| crystal | system | theory | remark | result |
|---|---|---|---|---|
| amorphous indium gallium zinc oxide with an atomic ratio of In:Ga:Zn = 1:4:1 | O atom (bonded to 3 Ga and 1 Zn; 2.92 Å from the defect) at an O vacancy (charge 0; the missing O was bonded to 1 In and 2 Ga; nearest metals Ga at 1.3 Å, Ga at 1.7 Å, In at 2.5 Å, Ga at 3.1 Å and Ga at 3.4 Å) | HSE06 on r2SCAN geometries | such values missed their lab check; a learned potential made the glass | ¹⁷O C_Q 2.64 MHz |
| amorphous InGaZnO4 | O atom (of a hydroxyl; neighbours Ga at 1.95 Å (which has 5 O), Zn at 2.03 Å (5 O), In at 2.26 Å (5 O); H at 1.009 Å; 1.01 Å from the defect) at an O vacancy holding two H (charge +2; as one H on metal and a hydroxyl; the missing O was bonded to 2 In, 1 Ga and 1 Zn; nearest metals Ga at 2.0 Å, In at 2.2 Å, Zn at 2.5 Å, In at 2.5 Å and Zn at 3.2 Å) | HSE06 on r2SCAN geometries | such values missed their lab check; a learned potential made the glass | ¹⁷O C_Q -4.12 MHz; η (EFG) 0.41 |
| amorphous indium-gallium oxide (3:1 In:Ga) | O atom (bonded to 3 In and 1 Ga; 3.50 Å from the defect) at an O vacancy (charge +2; the missing O was bonded to 3 In; nearest metals In at 2.3 Å, In at 2.4 Å, In at 2.5 Å, In at 2.8 Å and Ga at 3.7 Å) | r2SCAN | such values missed their lab check; a learned potential made the glass | ¹⁷O C_Q 0.71 MHz; η (EFG) 0.82 |
| amorphous Ga2O3 | O atom (bonded to 3 Ga; 2.79 Å from the defect) at an O vacancy (charge +2; the missing O was bonded to 3 Ga; nearest metals Ga at 2.6 Å, Ga at 2.8 Å, Ga at 2.8 Å, Ga at 3.0 Å and Ga at 3.2 Å) | LAK on r2SCAN geometries | such values missed their lab check; a learned potential made the glass | ¹⁷O C_Q 5.09 MHz |
| amorphous indium gallium zinc oxide with an atomic ratio of In:Ga:Zn = 1:1:2 | O atom (bonded to 2 In, 1 Ga and 1 Zn; 3.64 Å from the defect) at interstitial H (charge -1; as H on metal; nearest metals Zn at 1.8 Å, In at 1.9 Å, Zn at 2.9 Å, Ga at 3.0 Å and Zn at 3.2 Å) | LAK on r2SCAN geometries | such values missed their lab check; a learned potential made the glass; usually not the lowest form at this charge | ¹⁷O C_Q 2.53 MHz |
| amorphous indium-zinc oxide (5:1 In:Zn) | O atom (bonded to 3 In and 1 Zn; 3.48 Å from the defect) at interstitial H (charge -1; as a hydroxyl; nearest metals In at 2.4 Å, In at 2.6 Å, In at 2.6 Å, In at 2.9 Å and In at 3.0 Å) | HSE06 on r2SCAN geometries | such values missed their lab check; a learned potential made the glass; it may ionize in a larger cell; metals trap two of the electrons, and in HSE06 such forms are almost never as stable as charge +1; includes a lasting rearrangement of the glass | ¹⁷O C_Q 2.02 MHz |
| amorphous indium gallium zinc oxide with an atomic ratio of In:Ga:Zn = 10:1:1 | O atom (bonded to 4 In at 2.09 to 2.22 Å), quenched sample no. 4, free of defects | r2SCAN | such values missed their lab check; a learned potential made the glass | ¹⁷O C_Q -2.09 MHz; η (EFG) 0.80 |
| amorphous indium-zinc oxide (1:1 In:Zn) | O atom (bonded to 2 In and 1 Zn; 3.28 Å from the defect) at an O vacancy holding two H (charge +2; as one H on metal and a hydroxyl; the missing O was bonded to 3 In and 1 Zn; nearest metals Zn at 1.9 Å, In at 2.2 Å, In at 2.2 Å, In at 2.7 Å and Zn at 3.3 Å) | r2SCAN | such values missed their lab check; a learned potential made the glass; the structure isn't a minimum in HSE06 | ¹⁷O C_Q 4.32 MHz; η (EFG) 0.47 |